Simulation summary

A free-standing 0.71 nm thick (111) film of cubic Au (gold) [Fm-3m, no. 225] (3 atomic planes, ordered array of 6.8 F adatoms per nm² on the upper surface) was studied in RPBE on rescaled r2SCAN geometries (remark: not checked against measurements), where its fluorine adsorption energy ΔE_ads per adatom (referenced to ½ F2, negative if favorable, without zero-point correction) equals -1.41 eV.